Calculated properties

With HSE, we obtain for tetragonal Li$_{2}$MgS$_{4}$Si (I$\bar{4}$) (under biaxial strain of +2% in the (001) plane, other dimensions fixed) an average distance from each atom to its closest neighbor of 2.271 angstrom, a smallest first-neighbour distance of silicon of 2.137 angstrom and a maximum first-shell bond length around silicon of 2.137 angstrom. Calculations on tetragonal Cr$_{2}$O$_{8}$PbSr (I$\bar{4}$m2) (lattice fixed to that of SrCaCr$_{2}$O$_{8}$) with HSE yield an average distance from each atom to its closest neighbor of 1.768 angstrom and an average distance from the Pb site to its 8 nearest neighbors of 2.530 angstrom. With r²SCAN, we obtain for triclinic NbO$_{6}$Ta$_{3}$ (P$\bar{1}$) (+2.4% axial strain along [100] at fixed cross-section) an average distance from each atom to its closest neighbor of 2.031 angstrom, a smallest first-neighbour distance of niobium of 2.117 angstrom and a maximum first-shell bond length around niobium of 2.311 angstrom. With r²SCAN, we obtain for tetragonal Ga$_{8}$P$_{7}$Sb (I$\bar{4}$2m) (lattice fixed to that of Ga$_{8}$As$_{7}$Sb) an average distance from each atom to its closest neighbor of 2.463 angstrom and an average distance from the P site to its 4 nearest neighbors of 2.459 angstrom. With r2SCAN+D3(BJ), we obtain for monoclinic S$_{2}$Se$_{4}$TaTi$_{2}$ (Cm) (lattice fixed to that of TaSn$_{2}$S$_{2}$Se$_{4}$) an average distance from each atom to its closest neighbor of 2.515 angstrom and an average distance from the Ti site to its 6 nearest neighbors of 2.602 angstrom. Calculations on rhombohedral KRhSe$_{2}$ (R$\bar{3}$m) (+2% axial strain along [0001] at fixed cross-section) with HSE yield an average distance from each atom to its closest neighbor of 2.715 angstrom, a smallest first-neighbour distance of selenium of 2.523 angstrom and a maximum first-shell bond length around selenium of 2.523 angstrom. Calculations on triclinic C$_{8}$H$_{16}$N$_{2}$O$_{8}$S$_{2}$ (P$\bar{1}$) (-1.5% axial strain along [001] at fixed cross-section) with HSE06+D3 yield an average distance from each atom to its closest neighbor of 1.141 angstrom, a smallest first-neighbour distance of sulfur of 1.337 angstrom and a maximum first-shell bond length around sulfur of 1.337 angstrom. Calculations on rhombohedral Ir$_{3}$Pb$_{2}$Sc$_{2}$ (R3m) (lattice fixed to that of Sc$_{2}$Ir$_{3}$Sn$_{2}$) with r²SCAN yield an average distance from each atom to its closest neighbor of 2.719 angstrom and an average Pb-site bond length (first coordination sphere) of 2.891 angstrom. Calculations on tetragonal AgBaGa$_{3}$ (I4mm) (strained +1.12% in shear between [001] and [100]) with r²SCAN yield an average distance from each atom to its closest neighbor of 2.832 angstrom, a smallest first-neighbour distance of gallium of 2.669 angstrom and a maximum first-shell bond length around gallium of 2.712 angstrom. With r²SCAN, we obtain for trigonal CsFeMnO$_{6}$ (P$\bar{3}$1m) (lattice fixed to that of CsMnOsO$_{6}$) an average distance from each atom to its closest neighbor of 1.997 angstrom and an average distance from the Fe site to its 6 nearest neighbors of 1.865 angstrom. With GGA-PBEsol, we obtain for tetragonal GeLaMn (P4/nmm) (+2% axial strain along [001] at fixed cross-section) an average distance from each atom to its closest neighbor of 2.665 angstrom, a smallest first-neighbour distance of manganese of 2.473 angstrom and a maximum first-shell bond length around manganese of 2.473 angstrom. Calculations on body-centered cubic sulfur hexafluoride (at 8 gigapascals) with HSE06+D3 yield an average distance from each atom to its closest neighbor of 1.549 angstrom, a smallest first-neighbour distance of fluorine of 1.549 angstrom and a maximum first-shell bond length around fluorine of 1.549 angstrom.